Computed values

crystal & case & theory & remark & result \\
\hline
threefold-coordinated Si atom with one dangling bond and three C neighbours, near the interface between SiO2 and the polar (0001) and (000-1) faces of 4H-SiC (model no. 2) & 0.7 Å into the 4H-SiC from interface 1, the Si face, (0001), of 4H-SiC against SiO2, total charge 0, reaction: Si• + H2 → Si-H + H & r2SCAN+rVV10 & one path at one site in one model; the same calculation in HSE06 missed its lab check & energy of the initial state relative to the neutral dangling bond alone and H2 in the gas 0.38 eV; energy of the transition state relative to the neutral dangling bond alone and H2 in the gas 0.95 eV; reaction energy from separated reactants to separated products 0.86 eV \\
•Si≡O_3 centre near the Si(001)/SiO2 interface (model 3) & 3.6 Å into the amorphous SiO2 from interface 2, total charge 0, reaction: Si• + H2 → Si-H + H & HISS & one path at one site in one model; the same calculation in HSE06 missed its lab check & energy of the initial state relative to the neutral dangling bond alone and H2 in the gas 0.01 eV; energy of the transition state relative to the neutral dangling bond alone and H2 in the gas 0.48 eV; energy of the final state relative to the neutral dangling bond alone and H2 in the gas 0.24 eV; reaction energy from separated reactants to separated products 0.22 eV \\